Calculated properties

The (100) surface plane of CsCuSe (Cmcm, orthorhombic) (d_slab = 10.9 Å) was studied in GGA-PBEsol, where its calculated energy gap equals 0.8 eV.
The (010) surface of LaSbP2 (Cm) (15.9 Å film) was studied in PBEsol+D3(BJ) (remark: doubtful: the gap is so narrow that the bands may be crossed or inverted), where its calculated energy gap equals 0.1 eV.
A (010) slab of HfAuN (~10 Å thick, indexed on the ordered crystal's axes, outermost Au replaced by Ag) was studied in optB88-vdW, where its calculated energy gap equals 0.0 eV.
Within HSE06 hybrid DFT, RbHgBiBr6 (P312) is found to have a calculated energy gap of 3.4 eV.